When a C atom (in a molecule with no bond to the surface; bonded to 3 H and C) of intact adsorbed RuCpEt(CO)2 on amorphous SiO2 surface with OH at an areal density of 4.1 nm⁻² (0.69 nm⁻² coverage) is calculated with PBEsol ΔSCF on r2SCAN+rVV10 geometries (remark: its lab check passed, but had no case like this; one small patch, and a learned potential made the glass; the surface is metastable, as it has a lower form), the core-level C 1s binding energy (from the vacuum level of the adsorbate-free surface, calibrated to one measured line) is 289.71 eV.
When a C atom (in C8H13Pt; bonded to 3 H and Pt, and to 2 Mo of the surface) of the adsorbed product of the step Pt(MeCp)Me3 → Pt(MeCp)Me2* + Me* on clean Mo(110) (0.89 nm⁻² coverage) is calculated with RPBE ΔSCF on r2SCAN+rVV10 geometries (remark: its lab check passed, but had no case like this; the product may have lower forms), the core-level C 1s binding energy (from the Fermi level, calibrated to one measured line) is 283.94 eV.
We ran PBEsol ΔSCF on r2SCAN+rVV10 geometries on a C atom (bonded to 2 H, O and C; one of 4 alike) of intact adsorbed Si(OEt)4 on (2×2)-O/Ru(0001) (0.25 ML, hcp hollow) (0.99 nm⁻² coverage) (remark: its lab check passed, but had no case like this; the hole is probably overscreened in this small cell) and found that its core-level C 1s binding energy (from the Fermi level, calibrated to one measured line) is 286.23 eV.
We ran r2SCAN ΔSCF on r2SCAN+rVV10 geometries on a C atom (in C5HF6O2; bonded to 3 F and C; C-F 1.34 to 1.35 Å, C-C 1.55 Å) of reacted hexafluoroacetylacetone (enol) (split into C5HF6O2 (on Hf) and H (on O)) on clean m-HfO2(-111) (0.76 nm⁻² coverage) (remark: its lab check passed, but had no case like this; other products may be lower) and found that its core-level C 1s binding energy (from the vacuum level of the adsorbate-free surface, calibrated to one measured line) is 297.74 eV.
When a C atom (in CH3; bonded to 3 H, and to Al of the surface) of reacted SiMe3(OMe) (split into C3H9OSi (on Al and O) and CH3 (on Al)) on bare α-Al2O3(0001) (coverage 0.73 per nm²) is calculated with PBEsol ΔSCF on r2SCAN+rVV10 geometries (remark: its lab check passed, but had no case like this; other products may be lower), the core-level C 1s binding energy (from the vacuum level of the adsorbate-free surface, calibrated to one measured line) is 288.21 eV.
We ran RPBE ΔSCF on r2SCAN+rVV10 geometries on a C atom (bonded to O and Ru) of intact adsorbed tricarbonyl(2,3-dimethylbutadiene)ruthenium on clean (100) surface of TiN (0.86 nm⁻² coverage) (remark: its lab check passed, but had no case like this) and found that its core-level C 1s binding energy (from the Fermi level, calibrated to one measured line) is 286.25 eV.